Calculated properties

shandite-type Ni₃Pb₂Se₂ / DFT (r2SCAN) / Ni 3d projected DOS at the Fermi level (states/eV per Ni atom): 0.74 / Pb 6s projected DOS at the Fermi level (states/eV per Pb atom): 0.075 / Pb 6p projected DOS at the Fermi level (states/eV per Pb atom): 0.16 / Se 4p projected DOS at the Fermi level (states/eV per Se atom): 0.24
strontium iron tin oxide (Sr₃Fe₂SnO₉) in P-3m1 / DFT (r2SCAN) / mean local plus induced spin moment per Fe atom: 3.98 Bohr magnetons